Simulation summary

- MoW2O9 in Cmmm, #65, +3% (001) biaxial strain: GGA-PBEsol lattice parameter along the a axis 7.629 Å, lattice parameter b 13.18 Å, cell length c 3.790 Å, mass density 5.295 g/cc, average nearest-neighbour interatomic distance 1.921 Å, minimum first-shell distance around O 1.895 Å
- GeSiO3 in Amm2, #38: PET-OMat-S (machine-learned potential) (remark: without LO-TO splitting) ω_max(Γ) 902 cm⁻¹
- Na3SbSeS3 in R3m: GGA-PBE (remark: doubtful) electron band mass 0.79 m_0
- Li8SnO6 in R-3: GGA-PBE (remark: doubtful: it includes the strain energy of another functional's geometry) heat of formation -1.84 eV/atom